formula	space group	functional	calculated band-gap energy [eV]
Na2BaSi2O6	P21	r²SCAN	5.03